Computed values

| crystal | space group | system | functional | remark | result |
|---|---|---|---|---|---|
| TiCoSi (titanium cobalt silicide) | P4/nmm | at 10 GPa | BEEF-vdW | without LO-TO splitting | highest-frequency Γ mode without LO–TO splitting 449 cm⁻¹ |
| CaRhP (calcium rhodium phosphide) | P6_3/mmc | - | GGA-PBEsol | - | cell volume per atom 19.1 A^3/atom |
| Hf4CO3 | P4/mmm | - | DFT-LDA | - | mean density of states in a window of roughly ±0.2 eV centred on E_F 0.381 states/eV per atom |
| YSc2Ga2N5 (yttrium scandium gallium nitride) | I4/mmm | - | SevenNet-0 (machine-learned potential) | without LO-TO splitting | highest-frequency Γ mode without LO–TO splitting 696 cm⁻¹ |
| SrMg2P2 | P-3m1 | - | r2SCAN meta-GGA | - | computed bandgap energy 1.80 eV |
| CaScSe2 (calcium scandium selenide) | P4/mmm | - | GGA-PBEsol | - | computed bandgap energy 0.00 eV |
| ScMoN3 | Ama2 | - | r2SCAN meta-GGA | doubtful | lattice thermal conductivity at 300 K, averaged over x, y and z 4.417 W/(m·K); isotopically pure lattice thermal conductivity κ_pure at 300 K, averaged over x, y and z 4.438 W/(m·K) |
| YAl3N4 (yttrium aluminum nitride) | Pmm2 | - | SevenNet-0 (machine-learned potential) | - | ΔH_f -1.32 eV atom⁻¹ |